trigonal LaMnSbO$_{6}$ (P312, no. 149), -2% (0001) biaxial strain by PBEsol+U -> calculated band gap 2.4 eV
orthorhombic TaBi$_{2}$PO$_{10}$ (Fmmm, no. 69), P = 8 GPa by r²SCAN -> volume 12 Å³ per atom
monoclinic sulphur (P2$_{1}$/c, no. 14), +2% (010) biaxial strain by rev-vdW-DF2 (remark: doubtful) -> hole mass (harmonic mean over directions) 1.485 m_e
hexagonal PuFe$_{3}$B$_{2}$ (P6/mmm, no. 191) by MACE-MPA-0 (machine-learned potential) -> lowest optical phonon at the zone centre (negative if imaginary) 83.03 cm⁻¹
TaW4Cr4 (I4/mmm) by GGA-PBEsol -> calculated band gap 0.0 eV
orthorhombic SrAu$_{2}$SnSe$_{4}$ (I222, no. 23) by GGA-PBEsol -> hole mass (harmonic mean over directions) 0.474 m_e
Mn2AlIn (P4/mmm) by DFT-LDA -> volume 14 Å³ per atom
cubic InMn$_{4}$NiSe$_{8}$ (F$\bar{4}$3m, no. 216) by vdW-DF2 (remark: doubtful) -> magnetic moment 1.1 μB per atom
Y4SnSbS2 (P2/m, monoclinic) by AM05 -> density of states within about 0.2 eV of the Fermi level 0.344 states/eV per atom
rhombohedral InGa$_{6}$N$_{4}$As$_{3}$ (R3m, no. 160), -0.5% (0001) biaxial strain by GGA-PBEsol -> calculated band gap 0.0 eV
cubic VSi (P2$_{1}$3, no. 198) by GGA-PBEsol -> volume 13 Å³ per atom
rhombohedral CsPrS$_{2}$ (R$\bar{3}$m, no. 166) by r²SCAN -> magnetic moment 0.5 μB per atom
tetragonal ZnAc$_{2}$O$_{4}$ (I4/mmm, no. 139), +1% (001) biaxial strain by HSE -> lattice constant a 4.000 Å, lattice constant c 13.12 Å, density 9.232 g/cm³, mean distance to the nearest neighbour 2.220 Å, shortest distance from O to its first shell of neighbours 2.000 Å, longest distance from O to its first shell of neighbours 2.434 Å
CdI2-type silicon disulfide, +6.75% shear deformation between [0001] and [11$\bar{2}$0] by rMS-RPBEl -> hole mass (harmonic mean over directions) 0.553 m_e
TiMoIr2Co4 (Amm2) by SevenNet-0 (machine-learned potential) -> volume 13 Å³ per atom
Hf4CoGa (P4/mcc) by SevenNet-0 (machine-learned potential) -> shear modulus (Hill average) 28.09 GPa, Young's modulus (Hill average) 78.18 GPa, elastic constant C11 151.9 GPa, elastic constant C12 111.0 GPa, elastic constant C13 96.98 GPa, elastic constant C33 169.8 GPa
orthorhombic ZrTaNbMoS$_{8}$ (Pmm2, no. 25) by r2SCAN+D3(BJ) -> volume 20 Å³ per atom
YInTi2O7 (Imma) by GGA-PBEsol (remark: doubtful) -> hole mass (harmonic mean over directions) 0.988 m_e
monoclinic ZrSnSe$_{2}$Te$_{2}$ (P2/m, no. 10) by rVV10 -> density of states within about 0.2 eV of the Fermi level 0.449 states/eV per atom, shear modulus (Hill average) 10.71 GPa, Young's modulus (Hill average) 28.92 GPa, Poisson's ratio (Hill average) 0.351
tetragonal LaCoPdSb$_{2}$ (P4/nmm, no. 129) by HSE -> density of states within about 0.2 eV of the Fermi level 0.295 states/eV per atom
cubic Rb$_{2}$TlRuF$_{6}$ (Fm$\bar{3}$m, no. 225) by GGA-PBEsol (remark: doubtful: the average over energy may be far from the value at the Fermi level itself, and can even change the other way) -> density of states within about 0.2 eV of the Fermi level 0.820 states/eV per atom
CrIn12 (Im-3) by HSE12s (remark: not the ground state) -> density of states within about 0.4 eV of the Fermi level 0.409 states/eV per atom, spin polarisation near the Fermi level -5.16 %, largest spin moment on one atom 4.437 μB
monoclinic AlGaS$_{2}$ (Cm, no. 8) by HSE06+D3 -> mean distance from the S site to its 3 nearest neighbours 2.320 Å
triclinic Zn$_{2}$Ge$_{2}$PAs$_{3}$ (P1, no. 1), -2% [100] uniaxial strain by r²SCAN -> volume 22 Å³ per atom